[DFT (r2SCAN)] Zr2S3Se, sheet: formation enthalpy = -1.74 eV atom⁻¹
[DFT (r2SCAN)] HfNbSi₂O₈ (space group P2), -1.2% uniaxial strain along [100]: calculated E_gap = 0.00 eV
[DFT (PBE)] HfSn3O8 (space group C2/m): ⟨d⟩ from the Sn site to its 6 NNs = 2.095 Å
[GFN1-xTB (tight binding)] CuPt-ordered In₂PAs, +1.5% biaxial strain in the (10-10) plane: cell volume per atom = 27.6 Å^3/atom
[DFT (PBE)] MgZnCr₂O₈ (space group P2): ⟨d⟩ from the Cr site to its 6 NNs = 1.867 Å
[EAM (force field)] Pt₃Al (space group Pm-3m), -1.5% uniaxial strain along [110]: cell volume per atom = 15.0 Å^3/atom
[DFT (LDA)] Lu2Pd2Pb (space group P4/mbm) (remark: doubtful: it includes the strain energy of another functional's geometry): formation enthalpy = -0.82 eV atom⁻¹
[DFT (PBEsol)] Ga₂B₃P₅ (space group Imm2), -1.2% uniaxial strain along [001] (remark: doubtful): mh* (harmonic average over directions) = 0.272 m_0
[DFT (LDA)] TaWC₂ (space group R-3m): formation enthalpy = -0.27 eV atom⁻¹
[DFT (PBE)] LaY (space group P-6m2), at 2 GPa: cell volume per atom = 33.9 Å^3/atom
[rSCAN] NbRu (space group P4/mmm), at 6 GPa: calculated E_gap = 0.00 eV
[DFT (PBEsol)] ZrSn₃S₈, ultrathin sheet: calculated lowest direct band-gap energy E_dir = 1.197 eV